First-principles data

LaEuAl3O7 (space group P21) by HSE06 hybrid DFT → computed energy gap 2.1 eV
Mg<sub>8</sub>PdZn<sub>2</sub> (space group C2/m) by r2SCAN meta-GGA → unscreened free-electron (Drude) plasma energy 6.04 eV, minimum unscreened ħω_p over polarizations 5.66 eV, lowest plasmon energy ħω_pl 11.48 eV, −ε<sub>1</sub>/ε<sub>2</sub> at 633 nm 1.2, opaque-surface solar absorptance α<sub>sol</sub> 21 %, luminous transmittance T<sub>lum</sub> for a 10 nm thin film 18 %
GeRuSc<sub>2</sub> (space group P4/mmm) by r2SCAN meta-GGA → unscreened free-electron (Drude) plasma energy 4.75 eV, minimum unscreened ħω_p over polarizations 3.94 eV, lowest plasmon energy ħω_pl 14.50 eV, −ε<sub>1</sub>/ε<sub>2</sub> at 633 nm 0.12, opaque-surface solar absorptance α<sub>sol</sub> 41 %, luminous transmittance T<sub>lum</sub> for a 10 nm thin film 24 %
P<sub>5</sub>Sc<sub>6</sub> (space group C2/m) by r2SCAN meta-GGA → G 60.6 GPa, Young's modulus (Y) 147 GPa, Poisson ratio (ν) 0.22, mass density 3.19 g/cc, bulk modulus of elasticity 86.3 GPa, universal anisotropy index A^U 0.31